| Compound | Functional | Remark | Result |
|---|---|---|---|
| decomposition of surface-bound Al(CH3)Br2 to surface-bound Al(CH3)Br and bromine adatom on Mo(111) | optB88-vdW//rev-vdW-DF2 | the same calculation in rev-vdW-DF2 missed its lab check | reaction barrier measured from the adsorbed reactant 0.16 eV; TS energy vs. gas-phase reactant -3.46 eV |
| Ru(10-11): cyclo[C(CH2CH3)CH2CH2CH2CH2CH2]* → cyclo[C(CH2CH3)CH2CH2CH2CH2CH]* + H* | rev-vdW-DF2 | this method missed its lab check | reaction barrier measured from the adsorbed reactant 0.13 eV |